DFT results

When a loss peak (mostly the O-H stretch of OH bonded to Si) in the infrared difference spectrum (after less before, reacting groups only, field normal to the surface, 20 cm-1 line width) of the step O-SiMe3* + ZrCl4 → O-ZrCl3* + SiMe3Cl (earlier: SiMe3(NMe2) binds at O-H and loses NMe2 as HNMe2) on α-cristobalite SiO2(101) surface with 4.9 single silanol groups per nm² (1.6 nm² cell) is calculated with r²SCAN+rVV10 (remark: such values missed their lab check in r2SCAN+rVV10; the product may have lower forms), the harmonic wavenumber is 3798 cm-1. We ran r²SCAN on r²SCAN+rVV10 geometries on an unsupported 10-cation-layer (111) slab cleaved from ferroelectric o-HfO2 (Pca21) (polar axis c, with 1 × (F⁻ added on the positive face and O replaced by F on the negative face) per 45 Å² cell) (remark: not checked against measurements) and found that its surface energy (mean of both faces, relative to the crystal and free HF and H2O at 0 K) is 0.88 J/m², its energy relative to the bulk monoclinic (P21/c) phase and free HF and H2O at 0 K is 185.2 meV per cation, its energy of the crystal that it was cut from relative to the bulk monoclinic (P21/c) phase is 61.7 meV per cation, its energy change from the bare film (per pair of charges put on the faces, taking up HF and giving off H2O, negative if favorable) is -4.490 eV and its vacuum level at the polarization's positive face minus that at its negative face is 0.99 eV.